Computed values

We ran PET-MAD-S 1.6 (machine-learned potential) on a 2D form of CdI2 and found that its heat of formation is -0.86 eV atom⁻¹.

When Sr2SiH8 [C2/m, no. 12] is calculated with OFR2 (remark: doubtful: it includes the strain energy of another functional's geometry), the heat of formation is -0.27 eV atom⁻¹.